1. ScRu<sub>3</sub>Be<sub>2</sub>Al<sub>6</sub>(10-10) (space group P6/mmm): PBEsol surface energy 2.07 J/m²
2. Cu<sub>4</sub>NiMn<sub>7</sub>O<sub>16</sub> (space group C222<sub>1</sub>): r2SCAN+U volume 10.3 Å³ per atom
3. RbDy<sub>2</sub>CuS<sub>4</sub> (space group Cmcm): r2SCAN+rVV10 density 5.46 g/cm³, energy above competing phases -31 meV/atom
4. hexagonal Fe<sub>3</sub>Sn: r²SCAN density 8.39 g/cm³, energy above competing phases 64 meV/atom, cohesive energy 4.25 eV/atom, states at Fermi level 0.56 per eV per atom